Experimentally, Y (P63/mmc) has a C66 of 24.7 GPa (hexagonal, single crystal, 298 K). When hcp yttrium (P6_3/mmc) is calculated with optB86b-vdW, the single-crystal elastic constant C66 is 25.9 GPa.